rVV10 predicts that Pd₂TeSeO₆ (Cm, monoclinic) has a shear modulus (VRH average) of 18.32 GPa, a VRH Young's modulus of 46.60 GPa, a maximum phonon frequency at Γ (simulation cell) of 712.3 1/cm and a Poisson's ratio (Hill) of 0.272. SevenNet-l3i5+D3(BJ) (machine-learned potential) predicts that ZnIrBa₂O₆ (Fm3̄m, cubic) (remark: not the ground state) has a shear modulus (VRH average) of 46.09 GPa, a VRH Young's modulus of 123.5 GPa, an elastic stiffness coefficient c11 of 162.4 GPa, an elastic stiffness coefficient c12 of 111.1 GPa, an elastic stiffness coefficient c44 of 68.25 GPa and a Poisson's ratio (Hill) of 0.340. r2SCAN meta-GGA predicts that Al2SbP (P-4m2) has a shear modulus (VRH average) of 40.50 GPa, a VRH Young's modulus of 101.8 GPa, a maximum phonon frequency at Γ (simulation cell) of 387.2 1/cm, a formation energy referenced to the F4̄3m phases of AlP and AlSb of 77.56 meV atom⁻¹, a Poisson's ratio (Hill) of 0.257 and a polycrystalline P-wave velocity of 5.968 km s⁻¹. PET-OMAD-S (machine-learned potential) predicts that Sr4Mg3Ag (P4/mmm) has a shear modulus (VRH average) of 14.41 GPa, a VRH Young's modulus of 35.53 GPa, an elastic stiffness coefficient c11 of 35.40 GPa, an elastic stiffness coefficient c12 of 16.87 GPa, an elastic stiffness coefficient c13 of 15.56 GPa and an elastic stiffness coefficient c33 of 33.06 GPa. DFT-LDA predicts that H₂HgNCl (Pmma, orthorhombic) has a shear modulus (VRH average) of 12.23 GPa, a VRH Young's modulus of 34.01 GPa and a Poisson's ratio (Hill) of 0.391. PET-OMat-S+D3(BJ) (machine-learned potential) predicts that Bi2Sb4Se9 (P-1) has a shear modulus (VRH average) of 19.61 GPa, a VRH Young's modulus of 50.09 GPa, a maximum phonon frequency at Γ (simulation cell) of 199.3 1/cm, a formation energy referenced to the R3̄m phases of Bi₂Se₃ and Sb₂Se₃ of -2.553 meV atom⁻¹ and a Poisson's ratio (Hill) of 0.277. MACE-MPA-0 (machine-learned potential) predicts that Pt₃PdGe₂ (Pmc2₁, orthorhombic) (remark: doubtful: it relaxed to a cell whose proportions differ from the given one's by over 8%) has a shear modulus (VRH average) of 19.89 GPa, a VRH Young's modulus of 57.35 GPa, a Poisson's ratio (Hill) of 0.442, a polycrystalline P-wave velocity of 3.605 km s⁻¹, a vt (polycrystal) of 1.164 km s⁻¹ and a Debye temperature from elastic constants of 157.3 K. rVV10 predicts that WTaS₂Te₂ (P6̄m2, hexagonal) has a shear modulus (VRH average) of 25.93 GPa, a VRH Young's modulus of 65.79 GPa, an elastic stiffness coefficient c11 of 131.7 GPa, an elastic stiffness coefficient c12 of 47.52 GPa, an elastic stiffness coefficient c13 of 13.62 GPa and an elastic stiffness coefficient c33 of 59.41 GPa.